1. monoclinic C5Hf6N (space group C2/m), dilute Co impurity: PBEsol Co solution enthalpy 2.66 eV, cobalt solution energy E_sol at saturation 3.05 eV, relaxation volume of the Co solute 7.9 Å3